At the HSE06 level, a defect pair of a vacant Ga site and a Be dopant on a Ga site in monoclinic Ga2O3 (charge -1, spin 1/2, on the Ga site with 4 O at a mean 1.84 Å and the Ga site with 6 O at a mean 2.00 Å, about C1 symmetry, nucleus: Ga with 5 O at 1.87 to 1.99 Å, part of the defect, 3.3 Å from the atom with the most spin) (remark: this charge is never the stable one; the ground state is unsure; the isotropic part lacks core polarization) shows a principal ⁶⁹Ga hyperfine value (smallest in size) of -3.47 MHz, a principal ⁶⁹Ga hyperfine value (middle in size) of -4.48 MHz and a principal ⁶⁹Ga hyperfine value (largest in size) of -4.61 MHz.

According to HSE06, a defect pair of a Fe dopant on a Ga site and a Ca dopant on a Ga site in α-GaN (charge +1, spin 5/2, about Cs symmetry, nucleus: Ga with 4 N at 1.92 to 1.97 Å, 5.29 Å from the atom with the most spin) (remark: the ground state is unsure; the isotropic part lacks core polarization) has a principal ⁶⁹Ga hyperfine value (smallest in size) of -18.2 MHz, a principal ⁶⁹Ga hyperfine value (middle in size) of -19.2 MHz and a principal ⁶⁹Ga hyperfine value (largest in size) of -19.5 MHz.